Computed values

| Formula | Symmetry | System | Method | Remark | Result |
|---|---|---|---|---|---|
| Ge7Si | P3m1 | V_Ge (q = 0) (site 3 of 7), 32-atom cell | LDA | doubtful | net μ_spin per cell 0.276 Bohr magnetons; maximum site-projected spin moment 0.047 Bohr magnetons |
| CaFeO7P2 | P-1 | Si_P (site 1 of 2), 1 in 8 | PBEsol | - | net μ_spin per cell 17 Bohr magnetons; maximum site-projected spin moment 3.510 Bohr magnetons |
| Ge3N8Si2Sn | Pm | In_Ge (site 2 of 3), 1 in 6 | r2SCAN | - | net μ_spin per cell 1 Bohr magnetons; maximum site-projected spin moment 0.237 Bohr magnetons |
| sillimanite (Al2SiO5) | Pnma | neutral Si vacancy, 32-atom cell | revPBE | - | net μ_spin per cell 4 Bohr magnetons; maximum site-projected spin moment 1.042 Bohr magnetons |
| dilithium manganese silicate | Fmm2 | Si_Mn (q = 0), 32-atom cell | PBE+U | - | net μ_spin per cell 5 Bohr magnetons; maximum site-projected spin moment 4.684 Bohr magnetons |
| InN4Sc2Y | I-4m2 | V_In (q = 0), under -0.75% of biaxial strain in the (001) plane, 40-atom cell | r2SCAN | doubtful: the moment doesn't fit the electron count, so bands are partly filled on this k-mesh | net μ_spin per cell 1.766 Bohr magnetons; maximum site-projected spin moment 0.229 Bohr magnetons |
| WMoS2Se2 | P-6m2 | Sb substituting for W, 25% Sb | HSE06 | doubtful | net μ_spin per cell 0.500 Bohr magnetons; maximum site-projected spin moment 0.091 Bohr magnetons |
| Ge3N8Si3 | R3 | C_N (next to 1 Ge and 2 Si), 12.5% C | PBE+D3(BJ) | doubtful | net μ_spin per cell 0.200 Bohr magnetons; maximum site-projected spin moment 0.048 Bohr magnetons |
| zircon-type lutetium vanadate | I41/amd | v_Lu (q = 0), 36-atom cell | r2SCAN | - | net μ_spin per cell 3 Bohr magnetons; maximum site-projected spin moment 0.364 Bohr magnetons |
| GeN4Si2 | P1 | V_Si (q = 0) (site 8 of 8), 28-atom cell | WC | - | net μ_spin per cell 4 Bohr magnetons; maximum site-projected spin moment 0.812 Bohr magnetons |
| Mo3S6Se2W | P3m1 | P_Se (next to 3 Mo), 16.7% P | LDA | doubtful | net μ_spin per cell 0.305 Bohr magnetons; maximum site-projected spin moment 0.040 Bohr magnetons |
| caesium iodate | R3m | P_O, 1 in 27 | PBEsol | - | net μ_spin per cell 1 Bohr magnetons; maximum site-projected spin moment 0.391 Bohr magnetons |
| rock-salt barium monotelluride | - | V_Te (q = 0), 32-atom cell | LDA | doubtful: the moment doesn't fit the electron count, so bands are partly filled on this k-mesh | net μ_spin per cell 0.750 Bohr magnetons; maximum site-projected spin moment 0.016 Bohr magnetons |
| rock-salt rubidium bromide | - | V_Rb (q = 0), 32-atom cell | optB88-vdW | doubtful | net μ_spin per cell 0.917 Bohr magnetons |
| γ-lithium boronitride | - | O_N, 1 in 8 | RPBE | doubtful | net μ_spin per cell 1 Bohr magnetons |
| 2H-tungsten(IV) sulfide | P63/mmc | V_W (q = 0), under +2.4% of biaxial strain in the (0001) plane, 24-atom cell | LDA | doubtful | net μ_spin per cell 0.009 Bohr magnetons |